Computed values

Compound, System, Theory, Remark, Result
a free-standing (011) film of 8 cation layers cut from polar orthorhombic (Pca21) ZrO2, "polar axis c, with 1 × (O replaced by NH) on each face per 38 Å² cell, faces named by its polarization as cut", r²SCAN+rVV10, "not checked against measurements; the film left that phase as it relaxed, and what it became depends on the search", cation layer 1 effective coordination number (layers numbered from the +P face) 5.6; cation layer 2 effective coordination number (layers numbered from the +P face) 6.4; cation layer 3 effective coordination number (layers numbered from the +P face) 6.3; cation layer 4 effective coordination number (layers numbered from the +P face) 6.4; cation layer 5 effective coordination number (layers numbered from the +P face) 6.4; cation layer 6 effective coordination number (layers numbered from the +P face) 6.3
unsupported (010) nanosheet comprising 4 cationic layers of orthorhombic Pca21-Hf0.5Zr0.5O2, "polar axis c, Hf and Zr in alternate planes, in-plane lattice relaxed, with areas as cut, bare", r²SCAN+rVV10, not checked against measurements, ECoN in cation layer 1 from the surface (mean of both sides) 5.4; ECoN in cation layer 2 from the surface (mean of both sides) 6.8